Formula, Space group, Case, Method, Remark, Principal component of A(¹⁷O) with the smallest absolute value [MHz], ¹⁷O A-tensor eigenvalue of intermediate magnitude [MHz], ¹⁷O HFC principal value Aii (greatest in magnitude) [MHz], Core contribution to the ¹⁷O Fermi contact term [MHz]
m-HfO2, -, "Ti_Hf–S_O pair, charge +1, spin 1/2, on the O site with 3 Hf at a mean 2.08 Å, about C1 symmetry, nucleus: O with 3 Hf at 2.12 to 2.24 Å and 1 Ti at 2.45 Å, 2.72 Å from the atom with the most spin", HSE06 hybrid DFT, this charge is never the stable one, -2.22, -2.39, -15.2, 3.42
corundum (Al2O3), -, "Ge_Al–Cl_O pair, charge -1, spin 1/2, about C1 symmetry, nucleus: O with 4 Al at 1.87 to 1.99 Å, 2.78 Å from the atom with the most spin, mean of 2 alike", HSE06 hybrid DFT, -, -52.4, -52.4, -70.6, 3.90
monoclinic ZrO2, P2_1/c, "Si_Zr–Ge_Zr pair, charge -1, spin 1/2, about C1 symmetry, nucleus: O with 3 Zr at 2.12 to 2.19 Å, 2.57 Å from the atom with the most spin", HSE06 hybrid DFT, this charge is never the stable one, -59.8, -60.1, -98.5, 9.95